DFT results

| crystal | space group | method | absorption cross section per unit volume of a small sphere in water from 400 to 700 nm [μm²/μm³] | absorption cross section per unit volume of a small sphere in water from 700 to 1350 nm [μm²/μm³] |
|---|---|---|---|---|
| AgAu₇Ga₂Sb₂ | I4/mmm, no. 139 | r2SCAN | 17 | 1.9 |
| Ti₂Ni₃Rh₃ | Pmmm, no. 47 | r2SCAN | 6.8 | 2.3 |
| BaCaRhGa | R3m | r2SCAN+rVV10 | 31 | 9.4 |
| Ca₂NiZn | P2₁/m, no. 11 | r2SCAN | 24 | 7.1 |
| Tl₂PaSn₂S₆ | C2/m, no. 12 | r2SCAN+rVV10 | 5.2 | 1.7 |
| CoSn₄ | P3₁21, no. 152 | r2SCAN | 6.9 | 2.2 |
| CaLaNiZn | Amm2 | r2SCAN | 21 | 5.6 |
| La3RhSe2 | I4/mmm | r2SCAN+rVV10 | 13 | 13 |
| Y₂Pt₄Ga₃Si | P-4m2, no. 115 | r2SCAN | 22 | 5.2 |
| MgRuIrSb | F-43m | r2SCAN | 13 | 5.2 |
| NbSiSb | P4/nmm, no. 129 | r2SCAN | 5.9 | 2.7 |
| Ca6AuIn2 | P42/mnm | r2SCAN | 39 | 4.5 |
| Ca₂YCu₂Al₇ | R-3m, no. 166 | r2SCAN | 13 | 4.9 |
| FeIr₅Al₄ | P4/mmm, no. 123 | r2SCAN | 12 | 5.6 |
| TiRhZn₆ | P-6m2, no. 187 | r2SCAN | 9.8 | 4.8 |
| TiV₂Cu | P4mm, no. 99 | r2SCAN | 12 | 4.1 |